Task: estimate the r2SCAN-D4//ωB97X-D3(BJ) result for the gas-phase ligand exchange TiI4 + Zn(C2H5)2 → Ti(C2H5)I3 + Zn(C2H5)I (remark: not checked against measurements; part of the path wasn't followed, so the barrier may be higher).
Answer: enthalpy barrier at 298 K with respect to the free reactants on the singlet potential energy surface -1.9 kJ mol⁻¹

Task: estimate the DD-PBE0 on r2SCAN geometries result for Li interstitial in a-AlN (Fermi level at mid-gap) (remark: not checked against measurements; a learned potential made the glass).
Answer: energetically favored charge state 1 e

Q: What does HSE06 ΔSCF on r2SCAN+rVV10 geometries give for a C atom (bonded to 3 H and Si; one of 3 alike) of intact adsorbed SiMe3(OMe) on OH-terminated amorphous Al2O3 (7.2 OH nm⁻²) (coverage 0.90 per nm²) (remark: its lab check passed, but had no case like this; one small patch, and a learned potential made the glass; the surface is metastable, as it has a lower form)?
A: The BE(C 1s) relative to E_vac of the surface prior to adsorption (single-line experimental calibration) is 289.91 eV.

Q: What does RPBE//r2SCAN+rVV10 give for the reaction Mn* + 2 Cl* + 2 Hacac(g) → Mn vacancy + Mn(acac)2(g) + 2 HCl(g) at a top Mn atom (originally bonded to 5 Cl) on (10-14) MnCl2 (1.58 nm² cell) (remark: r2SCAN+rVV10 missed its lab check on which materials etch)?
A: The total reaction energy per atom removed is 1.29 eV.